First-principles data

| formula | case | functional | remark | result |
|---|---|---|---|---|
| an O vacancy near the interface of SiO2 on the polar faces of GaN | 4.4 Å into the amorphous SiO2 from interface 1, the Ga face, (0001), of GaN against SiO2, at a site bonded to 2 Si | TASK | one site in one model; one charge is only metastable; the defect moves or rebonds away from this site; a nearby site is lower; a lower state of another sort isn't counted; not converged with the cell's size; the same calculation in HSE06 missed its lab check | +2/+1 CTL relative to the GaN VBM 6.31 eV |
| an N vacancy near the interface of Si3N4 on the polar faces of GaN | 1.5 Å into the amorphous Si3N4 from interface 1, the Ga face, (0001), of GaN against Si3N4, at a site bonded to 1 Ga + 2 Si | DFT-r2SCAN | one site in one model; the defect moves or rebonds away from this site; the same calculation in HSE06 missed its lab check | +1/-1 CTL relative to the GaN VBM 1.67 eV |